Within HISS, a (110) film of NbRhAl2 (about 8 Å thick (on the ordered crystal's own axes)) is found to have a density of states within about 0.2 eV of the Fermi energy of 0.401 states/eV per atom.
Within r²SCAN, SrAg2AlSe4 (I222) is found to have a density of states within about 0.2 eV of the Fermi energy of 0.321 states/eV per atom.
Within r²SCAN, the (10-10) surface of hexagonal BaIr intermetallic (P6_3/mmc, hexagonal) (11.3 Å thick) is found to have a density of states within about 0.2 eV of the Fermi energy of 1.071 states/eV per atom.
The (10-10) surface of hexagonal LaRuZn intermetallic (P-62m, hexagonal) (12.0 Å thick) was studied in r²SCAN+rVV10+SOC, where its density of states within about 0.2 eV of the Fermi energy equals 0.524 states/eV per atom.
The (10-10) surface of La3MnGa3Ge2 (P-62m) (18.7 Å film) was studied in TASK (remark: not the ground state), where its density of states within about 0.2 eV of the Fermi energy equals 0.429 states/eV per atom, its spin polarization P close to the Fermi level equals -11.89 % and its highest spin magnetic moment among all atomic sites equals 3.916 μB.
Within MS1, the (0001) surface of rhombohedral palladium selenide (Pd3Se2) (R32, rhombohedral) (13.0 Å thick) is found to have a density of states within about 0.2 eV of the Fermi energy of 0.616 states/eV per atom.
Within r²SCAN+rVV10, the (110) surface of orthorhombic TaNbCo intermetallic (Fmmm, orthorhombic) (8.5 Å thick) is found to have a density of states within about 0.2 eV of the Fermi energy of 1.031 states/eV per atom.
The (10-10) surface of CaAg4ZnGa2 (R-3m) (6.4 Å film) was studied in HSE06 (remark: doubtful), where its density of states within about 0.2 eV of the Fermi energy equals 0.310 states/eV per atom.
Within mBEEF, the (100) surface of monoclinic Pt4CuGa intermetallic (C2/m, monoclinic) (11.0 Å thick) is found to have a density of states within about 0.2 eV of the Fermi energy of 0.699 states/eV per atom.
The (10-11) surface of rhombohedral Pd2CuIn4 intermetallic (R-3m, rhombohedral) (7.3 Å thick) was studied in r²SCAN+SOC, where its density of states within about 0.2 eV of the Fermi energy equals 0.411 states/eV per atom.
Within r²SCAN, the (101) surface of tetragonal Co8Al intermetallic (I4/mmm, tetragonal) (9.4 Å thick) is found to have a density of states within about 0.2 eV of the Fermi energy of 0.699 states/eV per atom, a spin polarization P close to the Fermi level of -61.15 % and a highest spin magnetic moment among all atomic sites of 2.030 μB.
Within r²SCAN, a (010) slab of nickel gallium phosphide (Ni2GaP) (slab thickness of about 8 Å, indexed in the ordered cell, P atoms nearest the surface replaced with As) is found to have a density of states within about 0.2 eV of the Fermi energy of 0.480 states/eV per atom.